First-principles data

According to MACE-MPA-0 (machine-learned potential), In2Al3Sb2As3 [No. 160] (remark: without LO-TO splitting) has a top zone-centre optical mode of 329 cm⁻¹.
According to GGA-PBE, hcp titanium (remark: without LO-TO splitting) has a top zone-centre optical mode of 181 cm⁻¹.